{"compound": "TiN(001) bonded to LiF(110) (rock salt type)", "method": "r2SCAN+rVV10", "remark": "this method failed a lab check: a work of adhesion's change between two substrates", "ideal work of separation (W_sep) [J/m2]": 0.60, "adhesion energy Wad (capped at twice the metal's surface energy) [J/m2]": 0.60, "contact angle θ [°]": 131}
{"compound": "film of orthorhombic FeAl3Si2(100) on CaFe2O4-type SrIn2O4(100)", "method": "r2SCAN+rVV10", "remark": "this method failed a lab check: work of separation", "separation work [J/m2]": 2.78}
{"compound": "Pbca ZnSb(001) on Pmn21 Cu3PSe4(010)", "method": "r2SCAN+rVV10", "separation work [J/m2]": 0.63, "closest atomic contact across the interface [angstrom]": 2.55, "interface dipole (ID) [eV]": 0.11}
{"compound": "film of NiAs-type RhTe(10-10) on cubic CdTe(110)", "method": "r2SCAN+rVV10", "remark": "this method failed a lab check: work of separation", "separation work [J/m2]": 0.23}
{"compound": "film of rhombohedral GeSb2Te4(0001) on trigonal MgO2H2(0001)", "method": "r2SCAN+rVV10", "separation work [J/m2]": 0.24, "closest atomic contact across the interface [angstrom]": 2.62, "interface dipole (ID) [eV]": 0.23}
{"compound": "Fd-3m Bi2Ir2O7(110) on Pm-3m RbAu(110)", "method": "r2SCAN+rVV10", "remark": "this method failed a lab check: work of separation", "separation work [J/m2]": 1.21}
{"compound": "film of hexagonal SrPd5(10-10) on hexagonal Pt2Ge(10-10)", "method": "r2SCAN+rVV10", "separation work [J/m2]": 3.17, "closest atomic contact across the interface [angstrom]": 2.34, "contact potential difference Φ(SrPd5) − Φ(Pt2Ge) [eV]": 0.19}
{"compound": "F-43m AlAs(110) on Pnma SrHfO3(001)", "method": "r2SCAN+rVV10", "separation work [J/m2]": 1.87, "closest atomic contact across the interface [angstrom]": 1.78, "interface dipole (ID) [eV]": 2.08}
{"compound": "In(101) bonded to TaB(111) (CrB type)", "method": "r2SCAN+rVV10", "ideal work of separation (W_sep) [J/m2]": 2.28, "adhesion energy Wad (capped at twice the metal's surface energy) [J/m2]": 1.03, "contact angle θ [°]": 0, "metal–substrate distance [angstrom]": 2.16}
{"compound": "film of tetragonal NbAs(101) on cubic HfO2(111)", "method": "r2SCAN+rVV10", "remark": "this method failed a lab check: work of separation", "separation work [J/m2]": 1.37}
{"compound": "Pd(001) bonded to TaC(001) (rock salt type)", "method": "r2SCAN+rVV10", "remark": "this method failed its lab check", "ideal work of separation (W_sep) [J/m2]": 3.39, "adhesion energy Wad (capped at twice the metal's surface energy) [J/m2]": 3.39, "contact angle θ [°]": 52}
{"compound": "film of trigonal PtSe2(0001) on hexagonal NiSb(10-10)", "method": "r2SCAN+rVV10", "separation work [J/m2]": 0.36, "closest atomic contact across the interface [angstrom]": 2.92, "contact potential difference Φ(PtSe2) − Φ(NiSb) [eV]": 0.20}
{"compound": "film of bcc Nb(110) on orthorhombic BaSiN2(010)", "method": "r2SCAN+rVV10", "remark": "this method failed a lab check: work of separation", "separation work [J/m2]": 0.65}
{"compound": "film of tetragonal AlInP2(100) [zincblende (110)] on tetragonal CdSnP2(110)", "method": "r2SCAN+rVV10", "separation work [J/m2]": 1.90, "minimum atom–atom separation across the interface [angstrom]": 2.35, "interfacial dipole step Δ_dip [eV]": 0.09}
{"compound": "film of cubic PtSn2(110) on tetragonal HgCdTe2(100) [zincblende (110)]", "method": "r2SCAN+rVV10", "remark": "this method failed a lab check: work of separation", "separation work [J/m2]": 0.67}
{"compound": "film of tetragonal Ti2N(110) on tetragonal NbP(101)", "method": "r2SCAN+rVV10", "separation work [J/m2]": 4.72, "closest atomic contact across the interface [angstrom]": 2.37, "contact potential difference Φ(Ti2N) − Φ(NbP) [eV]": -1.68}
{"compound": "film of tetragonal Nb3Si(120) on cubic Si(100)", "method": "r2SCAN+rVV10", "remark": "this method failed a lab check: work of separation", "separation work [J/m2]": 3.24}
{"compound": "I-42d CuGaS2(101) on P21/c Sr2B2O5(100)", "method": "r2SCAN+rVV10", "separation work [J/m2]": 1.23, "closest atomic contact across the interface [angstrom]": 1.89, "interface dipole (ID) [eV]": 2.84}
{"compound": "Ia-3 Sc2O3(100) on R-3m BaSiF6(10-10)", "method": "r2SCAN+rVV10", "separation work [J/m2]": 0.95, "closest atomic contact across the interface [angstrom]": 2.14, "interface dipole (ID) [eV]": -0.58}
{"compound": "film of tetragonal Zr5Te4(110) on trigonal Si3N4(10-10)", "method": "r2SCAN+rVV10", "remark": "this method failed a lab check: work of separation", "separation work [J/m2]": 1.60}
{"compound": "Pm-3m SrTiO3(110) on P21/m HfSe3(001)", "method": "r2SCAN+rVV10", "separation work [J/m2]": 0.37, "closest atomic contact across the interface [angstrom]": 3.32, "interface dipole (ID) [eV]": 0.18}
{"compound": "film of trigonal SnSe2(0001) on rhombohedral InSe(0001)", "method": "r2SCAN+rVV10", "separation work [J/m2]": 0.27, "closest atomic contact across the interface [angstrom]": 3.83, "interface dipole (ID) [eV]": 0.11}
{"compound": "film of cubic FeCo(110) on sillenite Bi12SiO20(110)", "method": "r2SCAN+rVV10", "remark": "this method failed a lab check: work of separation", "separation work [J/m2]": 1.71}
{"compound": "Ir(111) bonded to Ta-terminated Ta2N(0001) (ε-Fe2N type)", "method": "r2SCAN+rVV10", "remark": "this method failed its lab check", "ideal work of separation (W_sep) [J/m2]": 6.79, "adhesion energy Wad (capped at twice the metal's surface energy) [J/m2]": 5.81, "contact angle θ [°]": 0}
{"compound": "Cmcm ZrGe2(010) on P4/nmm BiOBr(001)", "method": "r2SCAN+rVV10", "remark": "this method failed a lab check: work of separation", "separation work [J/m2]": 0.97}
{"compound": "Pm-3m LaMg(100) on P21/c Co2Al9(001)", "method": "r2SCAN+rVV10", "separation work [J/m2]": 2.47, "closest atomic contact across the interface [angstrom]": 2.49, "contact potential difference Φ(LaMg) − Φ(Co2Al9) [eV]": -1.84}
{"compound": "film of orthorhombic CuTe(001) on cubic CaF2(111)", "method": "r2SCAN+rVV10", "remark": "this method failed a lab check: work of separation", "separation work [J/m2]": 0.26}
{"compound": "film of tetragonal CdZnTe2(001) [zincblende (100)] on monoclinic As2Te3(201)", "method": "r2SCAN+rVV10", "separation work [J/m2]": 0.23, "closest atomic contact across the interface [angstrom]": 2.74, "interface dipole (ID) [eV]": 0.48}
{"compound": "Cmcm YSi(010) on P3m1 CuScS2(11-20)", "method": "r2SCAN+rVV10", "remark": "this method failed a lab check: work of separation", "separation work [J/m2]": 1.32}
{"compound": "film of γ′-Cu3Al(001) on hexagonal C(0001)", "method": "r2SCAN+rVV10", "separation work [J/m2]": 0.49, "closest atomic contact across the interface [angstrom]": 3.03, "contact potential difference Φ(Cu3Al) − Φ(C) [eV]": 0.48}
{"compound": "film of monoclinic Nb2Se(001) on hexagonal SrAgP(10-12)", "method": "r2SCAN+rVV10", "remark": "this method failed a lab check: work of separation", "separation work [J/m2]": 1.04}
{"compound": "Fe(110) bonded to MoN(0001) (δ-MoN type)", "method": "r2SCAN+rVV10", "ideal work of separation (W_sep) [J/m2]": 4.28, "adhesion energy Wad (capped at twice the metal's surface energy) [J/m2]": 4.28, "contact angle θ [°]": 59, "metal–substrate distance [angstrom]": 1.20}